Calculated properties

[r2SCAN+rVV10] Sr2Pd4P3(100) slab in I-4m2, #119, 8.4 Å slab: WF = 3.8 eV
[LDA] brucite-type H2CoO2, 2D sheet, 4-layer slab: WF = 2.0 eV
[GGA-PBEsol] Mo4Cr(110) slab in I4/m, #87, 4.9 Å slab: WF = 4.3 eV
[SG4] HfZrCuSi4, film with its surfaces parallel to the (001) planes, roughly 7 angstroms thick, using the ordered phase's crystallographic axes, outermost copper atoms replaced by gold: WF = 4.4 eV
[GGA-PBEsol] ZrPdSb(001) slab in Pnma, #62, 4.0 Å slab: WF = 4.0 eV
[r²SCAN] CoAl3(100) slab in P4_2/mnm, #136, 6.2 Å slab: WF = 4.3 eV
[HSE12] RhPtCu2(11-20) slab in R3m, #160, 8.0 Å slab: WF = 4.5 eV
[r2SCAN+D3(BJ)] Ni5SiSe2 in I4/mmm, #139, 2D sheet, 3-layer slab: WF = 4.8 eV
[rVV10] V2MoS6 in C2/m, sheet, 1 layer: WF = 5.8 eV
[HISS] HfCo6Zn5, film with its surfaces parallel to the (010) planes, t_film ≈ 12 Å, surface ∥ parent {110}_cubic (remark: doubtful: a missing or small moment may come from starting with too little spin, or none): WF = 4.6 eV
[r2SCAN+SOC] Pd2B(110) slab in Pnnm, #58, 10.4 Å slab: WF = 4.4 eV
[HSE12s] CrCuAl(001) slab in P4/nmm, #129, 8.4 Å slab: WF = 4.8 eV
[SOGGA] Ni5CuAl4 in P4/mmm, (110) surface, 8.1 Å film: WF = 4.8 eV
[r²SCAN] Ca2YAu3 in Cmmm, (010) surface, 15.2 Å film: WF = 2.9 eV
[GGA-PBEsol] MgRuIrGe(110) slab in F-43m, #216, 8.5 Å slab: WF = 4.5 eV
[LDA] Ca3Ga4Si2, film with its surfaces parallel to the (110) planes, roughly 8 angstroms thick, using the ordered phase's crystallographic axes, outermost calcium atoms replaced by strontium: WF = 3.8 eV
[optB88-vdW] Ti2PS2 in R-3m, #166, 2D sheet, 2-layer slab: WF = 5.8 eV
[r2SCAN+SOC] Hf2IrSi2(100) slab in Immm, #71, 5.6 Å slab: WF = 4.4 eV
[HSE06] TaMo in P4/nmm, (100) surface, 8.0 Å film: WF = 3.8 eV
[HSE06] Sr3NBi(11-20) slab in P6_3/mmc, #194, 10.9 Å slab: WF = 2.4 eV
[r²SCAN] ScRu2CoGa4(11-20) slab in R-3m, #166, 8.5 Å slab: WF = 4.5 eV
[HSE06] Ti2MnTe6 in C2/m, #12, 2D sheet, 2-layer slab: WF = 5.0 eV
[HSEsol] Mn6Ge2P(10-10) slab in P-62m, #189, 16.4 Å slab: WF = 4.3 eV
[r2SCAN+rVV10] L10 VRh(101) slab, 8.7 Å slab: WF = 4.9 eV
[HSE06] La2Au4Ag3(001) slab in Fmmm, #69, 14.5 Å slab: WF = 3.7 eV
[HSE06] Au4Ag3Sn2(100) slab in C2/m, #12, 17.5 Å slab: WF = 4.4 eV
[r2SCAN+D3(BJ)-ATM+SOC] Pt2AuZn7(11-20) slab in P3m1, #156, 4.3 Å slab: WF = 4.3 eV
[r2SCAN+rVV10] NbAlC in P4/nmm, (110) surface, 4.4 Å film: WF = 3.7 eV
[GGA-PBEsol] HfTiNbSn, film with its surfaces parallel to the (110) planes, ≈12 Å thick, Sn → In substitution at the outermost Sn sites: WF = 4.5 eV
[LDA] hafnium disilicide, film with its surfaces parallel to the (0001) planes, around 11 Å in thickness: WF = 4.0 eV
[r²SCAN] FeCoNi2(10-10) slab in P-3m1, #164, 6.4 Å slab: WF = 4.9 eV
[r2SCAN+SOC] Ta6Ru5Rh(100) slab in C2/m, #12, 18.7 Å slab: WF = 4.6 eV